Computed values

Calculations on the initial uptake of TaCl5 after the inhibitor butanethiol (100 Pa; a layer with a one-molecule gap in each cell wherever it stays) on bare Cu(111) surface versus a methylated amorphous SiO2 surface used to model SiOCH, with 2.8 Si-CH3 and 1.4 OH per nm² (P_prec = 10 Pa) with transition-state theory on rev-vdW-DF2//r2SCAN+rVV10 (no better than guessing on published processes) (remark: this method missed its lab check on sticking probabilities; first steps on ideal surfaces, not a film's selectivity; one patch of a glass that a learned potential made; the limits are for a further step that takes 1 s or no time; the slab may have a lower form; this approach missed its lab check on selectivity) yield a lower limit of log_10[R_uptake(Cu(111))/R_uptake(SiOCH)] at 250 °C of -20.4 and an upper estimate of log10 of the uptake rate on Cu(111) relative to SiOCH at 250 °C of -8.8.